Computed values

Calculations on Ge1 Pt5 Sc1 (P4/mmm) with DFT-r2SCAN yield a volume of 16.1 Å3/atom.
Calculations on H4 Li1 Na2 Rh1 (I4/mmm) with DFT-r2SCAN yield an average surface energy of the equilibrium crystal shape of 0.46 J/m^2, a fractional area of the dominant set of symmetry-equivalent faces on the Wulff polyhedron of 72 %, a flatness of the Wulff construction of 1.16, an elongation of the equilibrium morphology of 1, a sphericity of the Wulff shape of 0.90 and a formation energy of a 5 nm nanoparticle of -0.312 eV atom⁻¹.
With r2SCAN+D4, we obtain for the (20-1) surface of 1T'-TaTe2 (C2/m) a WF of 4.88 eV.
With r2SCAN+rVV10, we obtain for a (010)-oriented Nb4 Si1 Te4 surface (Pbam) a surface energy per unit area of 0.15 J/m^2.
With DFT-r2SCAN, we obtain for the $\mathrm{H_{i}}$ defect in Al3 Pd5 (Pbam) a binding energy (BE) of one additional H atom of -0.70 eV, a V(host + one H atom) − V(host) of 3.6 Å3 and a change in the cell's net magnetic moment due to a single hydrogen interstitial of 0.00 μ_B.
With DFT-r2SCAN, we obtain for the (100) surface of SrZr2O5 (Pnma) a VBM depth below vacuum of 5.20 eV.
With DFT-r2SCAN, we obtain for the (10-14) surface of Nb3O (R-3c) a non-dissociative H$_{2}$ adsorption energy with the r2SCAN functional of -0.42 eV.
With r2SCAN for the defects, against the other code's G0W0 band edges, we obtain for perovskite BaSnO$_{3}$ a p-type pinning level above the G0W0 valence band edge of 1.18 eV and a depth of the n-type pinning level below the G₀W₀ quasiparticle CBM of -1.62 eV.